Calculated properties

AlBNP (Pmm2, #25) / rSCAN / formation enthalpy -0.43 eV atom⁻¹
TaRuRhCu (P4mm) / rev-vdW-DF2 / formation enthalpy -0.28 eV atom⁻¹
BeHgS₂ (P4̄m2, #115) / PET-MAD-S 1.6 (machine-learned potential) / formation enthalpy -0.67 eV atom⁻¹
PtRu₂W (Fm3̄m, #225) / PBE / formation enthalpy 0.19 eV atom⁻¹
GeSi₄Sn (I4̄m2, #119) / PET-OMAD-S (machine-learned potential) / formation enthalpy 0.08 eV atom⁻¹
AlGa₂P₂Sb (I4̄m2, #119) / LDA / formation enthalpy -0.32 eV atom⁻¹
cadmium selenide (CdSe) (P6₃/mmc, #194) / r²SCAN / formation enthalpy -0.61 eV atom⁻¹; vs observed: CdSe (α, P63mc): formation enthalpy -147.1 kJ/mol, or -0.7623 eV/atom (298.15 K, third-law evaluation, Knudsen effusion vapour pressure)
3R-calcium digermanide / LDA / formation enthalpy -0.56 eV atom⁻¹